At the r2SCAN+SOC level, conduction electrons in Ag2Ga2SeS3 (space group No. 5) shows a S (900 K, doping 1e+18 cm⁻³) of -412 μV K⁻¹, a S (900 K, doping 1e+19 cm⁻³) of -222 μV K⁻¹ and a S (900 K, doping 1e+20 cm⁻³) of -81 μV K⁻¹.
According to r2SCAN+SOC, holes in C6H4AgN5 (space group P-1) (remark: The holes are so heavy that they may hop rather than move in bands, which the calculation assumes) has a S (900 K, doping 1e+18 cm⁻³) of 799 μV K⁻¹, a S (900 K, doping 1e+19 cm⁻³) of 601 μV K⁻¹, a S (900 K, doping 1e+20 cm⁻³) of 402 μV K⁻¹ and a S (900 K, doping 1e+21 cm⁻³) of 199 μV K⁻¹.
At the r2SCAN+SOC level, conduction electrons in SbAsS3 (space group No. 62) shows a S (900 K, doping 1e+18 cm⁻³) of -694 μV K⁻¹, a S (900 K, doping 1e+19 cm⁻³) of -496 μV K⁻¹, a S (900 K, doping 1e+20 cm⁻³) of -303 μV K⁻¹ and a S (900 K, doping 1e+21 cm⁻³) of -131 μV K⁻¹.
At the HSE06+SOC level, mobile holes (h⁺) in paratellurite (tellurium(IV) oxide) shows a S (900 K, doping 1e+18 cm⁻³) of 822 μV K⁻¹, a S (900 K, doping 1e+19 cm⁻³) of 624 μV K⁻¹, a S (900 K, doping 1e+20 cm⁻³) of 426 μV K⁻¹ and a S (900 K, doping 1e+21 cm⁻³) of 228 μV K⁻¹.
At the r2SCAN+SOC level, electrons in SiS (space group Cmc21) (remark: The undoped crystal's own electrons and holes change the coefficient by 10 μV/K or more up to 10¹⁹ per cm³ at 600 K and up to 10¹⁹ at 900 K, and the second set's often at heavier doping and lower temperature too. Those values hang on the gap, and on giving electrons and holes the same relaxation time. r2SCAN usually makes a gap too narrow. HSE06 gives these bands a gap of 0.83 eV) shows a S (900 K, doping 1e+18 cm⁻³) of -87 μV K⁻¹, a S (900 K, doping 1e+19 cm⁻³) of -200 μV K⁻¹ and a S (900 K, doping 1e+20 cm⁻³) of -188 μV K⁻¹.
At the r2SCAN+SOC level, conduction electrons in In3SbS6 (space group No. 11) shows a S (900 K, doping 1e+18 cm⁻³) of -701 μV K⁻¹, a S (900 K, doping 1e+19 cm⁻³) of -503 μV K⁻¹, a S (900 K, doping 1e+20 cm⁻³) of -307 μV K⁻¹ and a S (900 K, doping 1e+21 cm⁻³) of -128 μV K⁻¹.
At the HSE06+SOC level, mobile holes (h⁺) in cubic rubidium hexabromostannate(IV) shows a S (900 K, doping 1e+18 cm⁻³) of 766 μV K⁻¹, a S (900 K, doping 1e+19 cm⁻³) of 568 μV K⁻¹, a S (900 K, doping 1e+20 cm⁻³) of 371 μV K⁻¹ and a S (900 K, doping 1e+21 cm⁻³) of 180 μV K⁻¹.
According to HSE06+SOC, conduction electrons in Sr2CaWO6 (space group No. 225) has a S (900 K, doping 1e+18 cm⁻³) of -777 μV K⁻¹, a S (900 K, doping 1e+19 cm⁻³) of -578 μV K⁻¹, a S (900 K, doping 1e+20 cm⁻³) of -380 μV K⁻¹ and a S (900 K, doping 1e+21 cm⁻³) of -185 μV K⁻¹.
At the r2SCAN+SOC level, mobile holes (h⁺) in ScOCl (scandium oxide chloride) (space group No. 59) shows a S (900 K, doping 1e+18 cm⁻³) of 863 μV K⁻¹, a S (900 K, doping 1e+19 cm⁻³) of 665 μV K⁻¹, a S (900 K, doping 1e+20 cm⁻³) of 467 μV K⁻¹ and a S (900 K, doping 1e+21 cm⁻³) of 273 μV K⁻¹.
According to HSE06+SOC, mobile holes (h⁺) in BaZnF4 (barium zinc fluoride) (space group No. 36) has a S (900 K, doping 1e+18 cm⁻³) of 864 μV K⁻¹, a S (900 K, doping 1e+19 cm⁻³) of 666 μV K⁻¹, a S (900 K, doping 1e+20 cm⁻³) of 467 μV K⁻¹ and a S (900 K, doping 1e+21 cm⁻³) of 266 μV K⁻¹.
At the r2SCAN+SOC level, conduction electrons in LiBa2GaS4 (space group No. 11) shows a S (900 K, doping 1e+18 cm⁻³) of -553 μV K⁻¹, a S (900 K, doping 1e+19 cm⁻³) of -357 μV K⁻¹ and a S (900 K, doping 1e+20 cm⁻³) of -173 μV K⁻¹.
At the r2SCAN+SOC level, conduction electrons in Ca5Si3 (space group No. 140) (remark: The undoped crystal's own electrons and holes change the coefficient by 10 μV/K or more up to 10²⁰ per cm³ at 300 K, up to 10²⁰ at 600 K and up to 10²¹ at 900 K, and the second set's often at heavier doping and lower temperature too. Those values, of which some even have their sign reversed, hang on the overlap, and on giving electrons and holes the same relaxation time. r2SCAN can close a real gap. HSE06 gives these bands no gap) shows a S (900 K, doping 1e+18 cm⁻³) of -33 μV K⁻¹, a S (900 K, doping 1e+19 cm⁻³) of -33 μV K⁻¹, a S (900 K, doping 1e+20 cm⁻³) of -38 μV K⁻¹ and a S (900 K, doping 1e+21 cm⁻³) of -59 μV K⁻¹.
According to HSE06+SOC, conduction electrons in BaWTeO5F2 (space group No. 14) has a S (900 K, doping 1e+18 cm⁻³) of -779 μV K⁻¹, a S (900 K, doping 1e+19 cm⁻³) of -581 μV K⁻¹, a S (900 K, doping 1e+20 cm⁻³) of -383 μV K⁻¹ and a S (900 K, doping 1e+21 cm⁻³) of -192 μV K⁻¹.
According to r2SCAN+SOC, conduction electrons in high-pressure orthorhombic iron tetraphosphide (remark: The undoped crystal's own electrons and holes change the coefficient by 10 μV/K or more up to 10¹⁸ per cm³ at 900 K, and the second set's often at heavier doping and lower temperature too. Those values hang on the gap, and on giving electrons and holes the same relaxation time. r2SCAN usually makes a gap too narrow. HSE06 gives these bands a gap of 1.81 eV) has a S (900 K, doping 1e+18 cm⁻³) of -624 μV K⁻¹, a S (900 K, doping 1e+19 cm⁻³) of -566 μV K⁻¹, a S (900 K, doping 1e+20 cm⁻³) of -372 μV K⁻¹ and a S (900 K, doping 1e+21 cm⁻³) of -190 μV K⁻¹.
At the r2SCAN+SOC level, electrons in YRhTeO6 (space group P-31c) shows a S (900 K, doping 1e+18 cm⁻³) of -848 μV K⁻¹, a S (900 K, doping 1e+19 cm⁻³) of -650 μV K⁻¹, a S (900 K, doping 1e+20 cm⁻³) of -451 μV K⁻¹ and a S (900 K, doping 1e+21 cm⁻³) of -252 μV K⁻¹.
According to HSE06+SOC, mobile holes (h⁺) in LaBi5O9 (space group No. 8) has a S (900 K, doping 1e+18 cm⁻³) of 734 μV K⁻¹, a S (900 K, doping 1e+19 cm⁻³) of 536 μV K⁻¹, a S (900 K, doping 1e+20 cm⁻³) of 336 μV K⁻¹ and a S (900 K, doping 1e+21 cm⁻³) of 126 μV K⁻¹.
According to r2SCAN+SOC, conduction electrons in K2ZnCr4O14·2H2O (space group No. 2) (remark: The electrons are so heavy that they may hop rather than move in bands, which the calculation assumes) has a S (900 K, doping 1e+18 cm⁻³) of -822 μV K⁻¹, a S (900 K, doping 1e+19 cm⁻³) of -624 μV K⁻¹, a S (900 K, doping 1e+20 cm⁻³) of -426 μV K⁻¹ and a S (900 K, doping 1e+21 cm⁻³) of -228 μV K⁻¹.
According to r2SCAN+SOC, conduction electrons in BaAg2SiSe2S2 (space group No. 5) has a S (900 K, doping 1e+18 cm⁻³) of -495 μV K⁻¹, a S (900 K, doping 1e+19 cm⁻³) of -304 μV K⁻¹ and a S (900 K, doping 1e+20 cm⁻³) of -150 μV K⁻¹.
At the HSE06+SOC level, conduction electrons in Sr2CaSnSe4 (space group No. 10) shows a S (900 K, doping 1e+18 cm⁻³) of -653 μV K⁻¹, a S (900 K, doping 1e+19 cm⁻³) of -456 μV K⁻¹, a S (900 K, doping 1e+20 cm⁻³) of -269 μV K⁻¹ and a S (900 K, doping 1e+21 cm⁻³) of -111 μV K⁻¹.
According to HSE06+SOC, conduction electrons in IrGeP (space group No. 31) has a S (900 K, doping 1e+18 cm⁻³) of 93 μV K⁻¹, a S (900 K, doping 1e+19 cm⁻³) of -219 μV K⁻¹, a S (900 K, doping 1e+20 cm⁻³) of -265 μV K⁻¹ and a S (900 K, doping 1e+21 cm⁻³) of -105 μV K⁻¹.
According to r2SCAN+SOC, mobile holes (h⁺) in YInWO6 (space group No. 102) has a S (900 K, doping 1e+18 cm⁻³) of 748 μV K⁻¹, a S (900 K, doping 1e+19 cm⁻³) of 550 μV K⁻¹, a S (900 K, doping 1e+20 cm⁻³) of 353 μV K⁻¹ and a S (900 K, doping 1e+21 cm⁻³) of 168 μV K⁻¹.
According to r2SCAN+SOC, conduction electrons in Zn(IO3)2 (zinc iodate) (space group No. 4) has a S (900 K, doping 1e+18 cm⁻³) of -763 μV K⁻¹, a S (900 K, doping 1e+19 cm⁻³) of -565 μV K⁻¹, a S (900 K, doping 1e+20 cm⁻³) of -366 μV K⁻¹ and a S (900 K, doping 1e+21 cm⁻³) of -168 μV K⁻¹.
At the r2SCAN+SOC level, electrons in CaTiGeO5 (space group C2/c) shows a S (900 K, doping 1e+18 cm⁻³) of -747 μV K⁻¹, a S (900 K, doping 1e+19 cm⁻³) of -549 μV K⁻¹, a S (900 K, doping 1e+20 cm⁻³) of -355 μV K⁻¹ and a S (900 K, doping 1e+21 cm⁻³) of -188 μV K⁻¹.
According to HSE06+SOC, holes in LiN3 (space group C2/m) has a S (900 K, doping 1e+18 cm⁻³) of 816 μV K⁻¹, a S (900 K, doping 1e+19 cm⁻³) of 618 μV K⁻¹, a S (900 K, doping 1e+20 cm⁻³) of 421 μV K⁻¹ and a S (900 K, doping 1e+21 cm⁻³) of 237 μV K⁻¹.